DFT results

At the DFT (PBEsol) level, the (100) surface of V7Rh (I4/mmm) (4.2 Å film) shows a density of states within about 0.2 eV of the Fermi level of 1.641 states/eV per atom. At the r2SCAN+rVV10 level, iridium-site ruthenium (RuIr) (site 1 of 2) in Rh3Ir3Sc2B4 (P2/m, #10) (1 in 6) shows a density of states within about 0.4 eV of the Fermi level of 0.304 states/eV per atom, a spin polarisation near the Fermi level of 15.72 % and a largest spin moment on one atom of 0.210 μB.